{"formula": "La3Cu3Sb4", "sg": "I-43d", "xc": "r2SCAN+rVV10", "net magnetic moment μ [Bohr magnetons per atom]": 0.00}
{"formula": "silver magnesium tin oxide Ag2MgSnO4", "sg": "C2/c, monoclinic", "case": "(22-1) surface plane", "xc": "r2SCAN+rVV10", "surface energy per unit area [J/m2]": 1.16}
{"formula": "SrLaAlTiO6", "sg": "R3, rhombohedral", "xc": "DFT-r2SCAN", "net magnetic moment μ [Bohr magnetons per atom]": 0.00}
{"formula": "WSb2O6", "sg": "P42/mnm, tetragonal", "xc": "DFT-r2SCAN", "net magnetic moment μ [Bohr magnetons per atom]": 0.00}
{"formula": "calcium telluride CaTe", "sg": "P63/mmc, hexagonal", "case": "(10-10) surface plane", "xc": "r2SCAN+rVV10", "surface energy per unit area [J/m2]": 0.61}
{"formula": "Be2GeSiN4", "sg": "Pc, monoclinic", "xc": "DFT-r2SCAN", "shear modulus [GPa]": 169, "Young's modulus (Y) [GPa]": 403}
{"formula": "rhenium nickel silicide Re7NiSi8", "sg": "R3, rhombohedral", "xc": "DFT-r2SCAN", "mean formation energy of a set of vacancies [eV]": 1.12}
{"formula": "calcium nickel silicide Ca2NiSi3", "sg": "Fddd, orthorhombic", "case": "(113) surface plane, ISPIN = 1", "xc": "DFT-PBEsol", "surface energy per unit area [J/m2]": 1.19}
{"formula": "Na2BiSbO6", "sg": "Pnn2, orthorhombic", "xc": "DFT-r2SCAN", "net magnetic moment μ [Bohr magnetons per atom]": 0.00}
{"formula": "KNi20N4", "sg": "P4/mmm", "xc": "DFT-r2SCAN", "atomic volume [A^3/atom]": 12.4}
{"formula": "neodymium zirconium antimonide NdZrSb", "sg": "I4/mmm, tetragonal", "xc": "r2SCAN, with faces that a learned potential relaxed and DFT didn't", "5 nm particle formation energy from slabs optimized with a machine learning potential rather than DFT [eV per atom]": -0.669}
{"formula": "IrGe4As3", "sg": "P1", "xc": "r2SCAN+rVV10", "shear modulus [GPa]": 72, "Young's modulus (Y) [GPa]": 177}
{"formula": "Ti8MoC6Sb2", "sg": "Cm, monoclinic", "xc": "DFT-PBEsol", "ΔHf [eV per atom]": -0.77}
{"formula": "titanium molybdenum nitride TiMoN2", "sg": "R-3m, rhombohedral", "xc": "DFT-r2SCAN", "shear modulus [GPa]": 154, "Young's modulus (Y) [GPa]": 399}
{"formula": "LuGe2", "sg": "Cmcm", "case": "(130) surface", "xc": "DFT-r2SCAN", "vacuum work function [eV]": 4.10}
{"formula": "lithium zinc tin telluride Li2ZnSnTe4", "sg": "I-4, tetragonal", "xc": "r2SCAN+rVV10", "net magnetic moment μ [Bohr magnetons per atom]": 0.00}